crystal & symmetry & system & method & remark & result \\
\hline
amorphous In-Ga-Zn oxide (In:Ga:Zn = 10:1:1) & - & O atom (bonded to 4 In; 3.49 Å from the defect) at interstitial H (charge -1; as a hydroxyl; nearest metals In at 2.6 Å, In at 2.6 Å, In at 2.8 Å, In at 2.9 Å and In at 3.0 Å) & r²SCAN & not checked against measurements; a learned potential made the glass; it may ionize in a larger cell; metals trap two of the electrons, and in HSE06 such forms are almost never as stable as charge +1; includes a lasting rearrangement of the glass; without the cell's charged background, about 0.2 eV higher per unit of positive charge; with the core hole its sign may differ & initial-state O 1s core-level binding energy shift relative to the O average in the defect-free film 0.12 eV; O 1s BE shift (initial state only, same atom, defective minus pristine) -0.04 eV \\
gas-phase dissociative ionization e⁻ + Cu(nacnac)(NH3) → Cu(NH3) + nacnac⁺ (rearranged) + 2 e⁻ & - & nacnac: N,N'-dimethyl-2,4-pentanediiminato & r²SCAN-D4//ωB97X-D3(BJ) & not checked against measurements & thermochemical reaction threshold ΔE(0 K) 8.31 eV \\
wurtzite AlN with 16.7% Ca and 16.7% Zr on the cation sublattice & - & film orientation (0001), +2% biaxial strain, Al32Ca8Zr8N48 simulation cell, one quasi-random structure & r²SCAN+rVV10 & this method missed its lab check & ε∞ perpendicular to c 5.14; extraordinary component of the high-frequency dielectric tensor, E ∥ c 5.31 \\
AlN & P63mc & ordered alloy with In on 1 of 8 Al sites, wurtzite structure, neutral Al7InN8 cell of symmetry P3m1, in tension along [0001], other stresses relaxed & r²SCAN & - & lateral strain ε_lat normal to the plane containing the load axis and [2-1-10] at 14% longitudinal tensile strain -1.5 %; lateral strain ε_lat normal to the plane containing the load axis and [2-1-10] at 15% longitudinal tensile strain -1.5 % \\
ClCO⁺ formation from gas-phase HCOCl (e⁻ + HCOCl → ClCO⁺ + H + 2e⁻) & - & - & PBE0-D3(BJ)//ωB97X-D3(BJ) & not checked against measurements & thermochemical reaction threshold ΔE(0 K) 12.20 eV \\
OH-terminated α-cristobalite SiO2(101), 4.9 single SiOH/nm² & - & reaction O-Zr(NEtMe)3* + H2O → O-Zr(NEtMe)2(OH)* + HNEtMe (co-reactant's ligand exchange; following O-H* + Zr(NEtMe)4 → O-Zr(NEtMe)3* + HNEtMe; the grafted Zr is bonded to one O and one OH of the surface), 1.63 nm² surface cell & HSE06-D3(BJ)//r²SCAN+rVV10 & not checked against measurements & energy of adsorption before reaction, with negative values for bound states -0.74 eV; net reaction energy including product desorption, from separated reactants to separated products -0.60 eV \\
monoclinic P21/c HfO2 doped with 6.25% Sn on the cation sites & - & Hf30Sn2O64 SQS supercell, one configuration, matched to the polar phase's (001) plane at +2% biaxial strain, own lowest-energy orientation & LDA & not checked against measurements & orientationally averaged static dielectric constant, clamped cell 17.3; εr,⊥ (static, clamped), long axis and twofold axis in the film's plane 19.9; one third of the trace of the optical dielectric tensor 4.96; lowest principal static dielectric constant at constant strain 14.5; intermediate principal static dielectric constant at constant strain 17.5; greatest principal value of the static relative permittivity tensor at zero strain change 19.9 \\
NbI3 (niobium(III) iodide) & P63/mcm & - & optB88-vdW//rev-vdW-DF2 & not checked against measurements; has imaginary modes; open d shells are described poorly without a U & formation enthalpy (from solid Nb and I₂ gas) -0.81 eV atom⁻¹ \\
reaction Ru(C2H5)Cp(CO)2* + H* → Ru(C2H5)(CO)2* + CpH* on Ru(0001) precovered with 7.5 H per nm² & - & surface cell area 1.59 nm² & harmonic transition-state theory on optB88-vdW//rev-vdW-DF2 & the same calculation in rev-vdW-DF2 missed its lab check on clean surfaces' barriers; a lower path, on which other bonds change too, may exist; DFT didn't follow the whole path; may be too fast, as any rise to the separated fragments isn't counted & log10(kf/s⁻¹) at 200 °C, per site at unit coverages -2.4; log10(kf/s⁻¹) at 300 °C, per site at unit coverages 0.5; log10(kf/s⁻¹) at 400 °C, per site at unit coverages 2.5 \\
PtSi deposition on the Si-terminated (011) face of PtSi (indexed with b < a < c) by thermal ALD with successive exposures to PtCl2(CO)2, SiH4 and H2 & - & doses: 10 Pa for 2 s then 100 Pa for 10 s then 100 Pa for 10 s, with 5 s purges & a mean-field microkinetic model on optB88-vdW//rev-vdW-DF2 (worse than guessing on published processes) & this model missed its lab check; growth from the precursor alone may be false; the model has no sink for the precursor's carbon, so any that stays limits growth; some by-products' volatility is assumed; saturation is unsure, as dense layers rebuild the surface; self-limited growth; the amount may depend on the film's assumed reach & net growth per cycle (GPC) of Pt at 300 °C 9.9 atoms/nm²; net growth per cycle (GPC) of Si at 300 °C 9.9 atoms/nm²; net growth per cycle (GPC) of Pt at 400 °C 17 atoms/nm²; net growth per cycle (GPC) of Si at 400 °C 17 atoms/nm² \\
Ir (iridium) & Fm-3m & Mo diffusing by the vacancy mechanism, on the Ir sublattice, in a pair with one Ir vacancy & r²SCAN & not checked against measurements; a lower, disordered structure isn't counted & migration barrier in all three dimensions 2.86 eV; highest transition-state energy among the impurity hops, referenced to the ground-state impurity–vacancy complex 2.86 eV; solute–vacancy binding energy (positive = attractive) -0.10 eV \\
Ce-doped t-HfO2 (P42/nmc, 12.5% Ce on cation sites) & - & 0 GPa, Hf28Ce4O64 quasirandom supercell, single configuration & r²SCAN+rVV10 & the tetragonal cell is distorted, and is tetragonal only on average & shortest edge length of the pseudo-cubic unit cell 5.130 Å; intermediate pseudocubic lattice constant 5.136 Å; largest pseudocubic lattice parameter 5.162 Å \\
H at the Σ3(111)[1-10] symmetric tilt CTB of fcc Cu & - & interstitial solute, N/A = 3.01 nm⁻² & r²SCAN & the solute's site lies off the boundary plane & min. H-Cu interatomic distance, d_min 1.82 Å; Bader-analysis charge state of the hydrogen solute (negative = electrons gained) -0.28 e; increase in normal expansion over the pure, solute-free grain boundary 0.04 Å \\
2-atom Ni nucleus on a substrate-free MoS2 monolayer with one S vacancy for every 16 top S sites & - & no reaction with the surface & r²SCAN+rVV10 & this method missed its lab check; only one of the forms has an atom in the vacancy & energy of the heaped or upright form less the flat-lying form 2.35 eV \\
bare CoSi2(111), ending in a Si-Co-Si trilayer & - & C atom (bonded to 3 H and N) of intact adsorbed MeNH2, coverage 0.91 per nm² & RPBE ΔSCF on r²SCAN+rVV10 geometries & its lab check passed, but had no case like this & C 1s core-level binding energy relative to EF (calibrated against one experimental peak) 286.23 eV \\
freestanding (111)-oriented monoclinic HfO2 (P21/c) thin film with a thickness of 5 cation layers & - & double-sided H2O adsorption, 2 per side per 49 Å² cell & one-shot HSE06 on r²SCAN+rVV10 orbitals and geometries & not checked against measurements & relative energy ΔE taking the bulk m-phase (P21/c) and isolated H2O at 0 K as zero 112.9 meV per cation \\
amorphous 2:2:1 indium-gallium-zinc oxide & - & O atom (bonded to 3 In and 1 Ga; 3.73 Å from the defect) at interstitial H (charge -1; as a hydroxyl; nearest metals In at 2.6 Å, In at 2.6 Å, In at 2.7 Å, Ga at 2.8 Å and In at 2.8 Å) & HSE06 on r²SCAN geometries & such values missed their lab check; a learned potential made the glass; it may ionize in a larger cell; metals trap two of the electrons, and in HSE06 such forms are almost never as stable as charge +1 & C_Q (e²qQ/h) of ¹⁷O -3.19 MHz \\
bixbyite In2O3 & Ia-3 & Ge on In's site, S6-symmetric In site, charge +1, no free-carrier scattering, 1e20 defects/cm³ & r²SCAN + T-matrix and Boltzmann transport & this method missed its lab check on dopants that give free carriers & mean phonon-defect scattering rate τ⁻¹ at 0.5 THz from the mass perturbation VM alone 0.0021 ns⁻¹; mean phonon-defect scattering rate τ⁻¹ at 1 THz from the mass perturbation VM alone 0.033 ns⁻¹; mean phonon-defect scattering rate τ⁻¹ at 1.5 THz from the mass perturbation VM alone 0.17 ns⁻¹; mean phonon-defect scattering rate τ⁻¹ at 2 THz from the mass perturbation VM alone 0.60 ns⁻¹; mean phonon-defect scattering rate τ⁻¹ at 3 THz from the mass perturbation VM alone 6.7 ns⁻¹; mean phonon-defect scattering rate τ⁻¹ at 4 THz from the mass perturbation VM alone 15 ns⁻¹ \\
LaPd2In & P63/mmc & geometry optimized at the r²SCAN level & HSE06 & - & Fermi velocity averaged over the Fermi surface 7.47 ×10⁵ m/s \\
ZnSe (zinc monoselenide) & - & B in an interstitial position & HSE06 & a lower state may be missing; this method missed its lab check & most positive stable charge 3 e; lowest stable net charge -1 e \\
indium-doped AlN, hexagonal BN-like polymorph with planarity enforced, 16.7% cation-site doping & - & lattice-matched in plane to wurtzite (0001), biaxially strained by -1%, one SQS supercell (Al40In8N48) & r²SCAN+rVV10 & - & average Bader charge of Al 2.52 e; average Bader charge of In 1.63 e; average Bader charge of N -2.37 e \\
gas-phase electron-impact dissociative ionization CoCl + e⁻ → Cl⁺ + Co + 2e⁻ & - & - & B2GP-PLYP-D3(BJ)//ωB97X-D3(BJ) & not checked against measurements; the double hybrid and the other functionals disagree; spin-contaminated; an electronic state is unsure & thermochemical reaction threshold ΔE(0 K) 16.13 eV \\
bare tungsten(110) & - & H2 adsorbed, 1.13 nm² supercell & r²SCAN+rVV10 & the adsorbed molecule has a nearly broken bond & shortest adsorbate–surface H–W distance (H of the adsorbate, W of the surface) 1.87 Å; increase in d(H-H) over its gas-phase value for the adsorbed molecule's most stretched H-H bond 21 %; Bader net charge of the adsorbate -0.18 e \\
SiO2 on the polar faces of 4H-SiC & - & O atom (bonded to 2 Si at 1.65 to 1.66 Å with an angle of 121°; 2.8 Å from the defect's centre; 1.0 Å into the amorphous SiO2 from the interface at the Si face (0001) of 4H-SiC) at an O dangling bond (backed by one Si) with F in place of the O (charge 0; 3.3 Å into the amorphous SiO2 from the interface at the Si face (0001) of 4H-SiC) in a stack & PBEsol ΔSCF on HSE06 geometries & atoms' shifts narrowly missed their lab check; one small model of the interface & EB − ⟨EB⟩ for O 1s (average taken inside the amorphous SiO2 without the defect) -0.83 eV; initial-state part of ΔEB(O 1s) w.r.t. the mean EB of interior sites in amorphous SiO2 with the defect absent -0.11 eV; O 1s CLS, screening part (ref. mean line inside defect-free a-SiO2) -0.72 eV \\